Calculated properties

r²SCAN gives the 17 O atoms (those within 4 Å of the defect) at an O vacancy holding one H (charge -1; as H on metal; the missing O was bonded to 1 In and 3 Zn; nearest metals In at 1.6 Å, Zn at 2.0 Å, Zn at 2.0 Å, Zn at 2.2 Å and Zn at 3.1 Å) in non-crystalline In–Ga–Zn oxide with [In]:[Ga]:[Zn] = 2:1:3 (remark: not checked against measurements; a learned potential made the glass; it may ionize in a larger cell; metals trap two of the electrons, and in HSE06 such forms are almost never as stable as charge +1; without the cell's charged background, about 0.2 eV higher per unit of positive charge) an initial-state contribution to the mean oxygen 1s binding-energy shift from the same atoms in the absence of the defect of -0.06 eV.
r²SCAN gives the 12 O atoms (those within 4 Å of the defect) at an O vacancy (charge +2; the missing O was bonded to 2 In and 2 Zn; nearest metals In at 1.8 Å, Zn at 2.0 Å, Zn at 2.3 Å, In at 3.0 Å and Ga at 3.3 Å) in non-crystalline In–Ga–Zn oxide with [In]:[Ga]:[Zn] = 2:3:1 (remark: not checked against measurements; a learned potential made the glass; without the cell's charged background, about 0.2 eV higher per unit of positive charge) an initial-state contribution to the mean oxygen 1s binding-energy shift from the same atoms in the absence of the defect of -0.16 eV.
r²SCAN gives the 11 non-hydroxyl O atoms (those within 4 Å of the defect) at interstitial H (charge +1; as a hydroxyl; nearest metals Zn at 2.3 Å, Ga at 2.5 Å, Ga at 2.6 Å, Zn at 2.7 Å and Ga at 3.1 Å) in amorphous In-Ga-Zn oxide (In:Ga:Zn = 1:3:6) (remark: not checked against measurements; a learned potential made the glass; without the cell's charged background, about 0.2 eV higher per unit of positive charge) an initial-state contribution to the mean oxygen 1s binding-energy shift from the same atoms in the absence of the defect of 0.18 eV.
r²SCAN gives the 13 O atoms (those within 4 Å of the defect) at interstitial H (charge -1; as H on metal; nearest metals Zn at 1.6 Å, In at 1.9 Å, Ga at 3.4 Å, Zn at 3.5 Å and Zn at 3.5 Å) in non-crystalline In–Ga–Zn oxide with [In]:[Ga]:[Zn] = 2:1:2 (remark: not checked against measurements; a learned potential made the glass; usually not the lowest form at this charge; without the cell's charged background, about 0.2 eV higher per unit of positive charge) an initial-state contribution to the mean oxygen 1s binding-energy shift from the same atoms in the absence of the defect of -0.04 eV.
r²SCAN predicts that the 12 O atoms (those within 4 Å of the defect) at an O vacancy holding one H (charge +1; as H on metal; the missing O was bonded to 3 Ga; nearest metals Ga at 1.7 Å, Ga at 1.8 Å, Ga at 2.6 Å, Ga at 3.3 Å and Ga at 3.4 Å) in amorphous Ga-Zn oxide (Ga:Zn = 5:1) (remark: not checked against measurements; a learned potential made the glass; includes a lasting rearrangement of the glass; without the cell's charged background, about 0.2 eV higher per unit of positive charge) has an initial-state contribution to the mean oxygen 1s binding-energy shift from the same atoms in the absence of the defect of 0.16 eV.
r²SCAN predicts that the 10 non-hydroxyl O atoms (those within 4 Å of the defect) at interstitial H (charge -1; as a hydroxyl; nearest metals Zn at 2.2 Å, Zn at 2.3 Å, Zn at 2.4 Å, Zn at 2.5 Å and Zn at 2.8 Å) in a-Ga-Zn-O (cation ratio Ga:Zn = 1:1) (remark: not checked against measurements; a learned potential made the glass; metals trap two of the electrons; includes a lasting rearrangement of the glass; without the cell's charged background, about 0.2 eV higher per unit of positive charge) has an initial-state contribution to the mean oxygen 1s binding-energy shift from the same atoms in the absence of the defect of 0.00 eV.
r²SCAN predicts that the 11 non-hydroxyl O atoms (those within 4 Å of the defect) at interstitial H (charge -1; as a hydroxyl; nearest metals In at 2.5 Å, In at 2.7 Å, In at 2.8 Å, In at 2.9 Å and In at 2.9 Å) in non-crystalline In₂O₃ (remark: not checked against measurements; a learned potential made the glass; it may ionize in a larger cell; metals trap two of the electrons, and in HSE06 such forms are almost never as stable as charge +1; includes a lasting rearrangement of the glass; without the cell's charged background, about 0.2 eV higher per unit of positive charge) has an initial-state contribution to the mean oxygen 1s binding-energy shift from the same atoms in the absence of the defect of -0.07 eV.
r²SCAN predicts that the 9 non-hydroxyl O atoms (those within 4 Å of the defect) at interstitial H (charge +1; as a hydroxyl; nearest metals Zn at 2.4 Å, Ga at 2.4 Å, Zn at 2.6 Å, In at 2.7 Å and Ga at 2.8 Å) in non-crystalline In–Ga–Zn oxide with [In]:[Ga]:[Zn] = 1:1:4 (remark: not checked against measurements; a learned potential made the glass; includes a lasting rearrangement of the glass; without the cell's charged background, about 0.2 eV higher per unit of positive charge) has an initial-state contribution to the mean oxygen 1s binding-energy shift from the same atoms in the absence of the defect of 0.11 eV.
r²SCAN gives the 13 non-hydroxyl O atoms (those within 4 Å of the defect) at interstitial H (charge +1; as a hydroxyl; nearest metals Zn at 2.4 Å, In at 2.5 Å, Zn at 2.5 Å, Ga at 2.6 Å and Zn at 2.7 Å) in non-crystalline In–Ga–Zn oxide with [In]:[Ga]:[Zn] = 3:2:1 (remark: not checked against measurements; a learned potential made the glass; without the cell's charged background, about 0.2 eV higher per unit of positive charge) an initial-state contribution to the mean oxygen 1s binding-energy shift from the same atoms in the absence of the defect of 0.17 eV.
r²SCAN gives the 12 O atoms (those within 4 Å of the defect) at an O vacancy (charge +2; the missing O was bonded to 4 In; nearest metals In at 2.2 Å, In at 2.4 Å, In at 2.7 Å, In at 2.8 Å and In at 3.5 Å) in amorphous In-Ga-Zn oxide (In:Ga:Zn = 10:1:1) (remark: not checked against measurements; a learned potential made the glass; without the cell's charged background, about 0.2 eV higher per unit of positive charge) an initial-state contribution to the mean oxygen 1s binding-energy shift from the same atoms in the absence of the defect of 0.28 eV.
r²SCAN gives the 12 non-hydroxyl O atoms (those within 4 Å of the defect) at interstitial H (charge -1; as a hydroxyl; nearest metals Ga at 2.6 Å, In at 2.7 Å, In at 2.7 Å, Zn at 2.8 Å and Zn at 2.8 Å) in non-crystalline In–Ga–Zn oxide with [In]:[Ga]:[Zn] = 3:1:2 (remark: not checked against measurements; a learned potential made the glass; metals trap two of the electrons, and in HSE06 such forms are almost never as stable as charge +1; includes a lasting rearrangement of the glass; without the cell's charged background, about 0.2 eV higher per unit of positive charge) an initial-state contribution to the mean oxygen 1s binding-energy shift from the same atoms in the absence of the defect of -0.12 eV.
r²SCAN gives the 10 non-hydroxyl O atoms (those within 4 Å of the defect) at interstitial H (charge -1; as a hydroxyl; nearest metals Zn at 2.2 Å, In at 2.5 Å, Zn at 2.5 Å, Zn at 2.6 Å and Zn at 2.7 Å) in a-In-Zn-O (cation ratio In:Zn = 1:2) (remark: not checked against measurements; a learned potential made the glass; it may ionize in a larger cell; metals trap two of the electrons, and in HSE06 such forms are almost never as stable as charge +1; includes a lasting rearrangement of the glass; without the cell's charged background, about 0.2 eV higher per unit of positive charge) an initial-state contribution to the mean oxygen 1s binding-energy shift from the same atoms in the absence of the defect of -0.20 eV.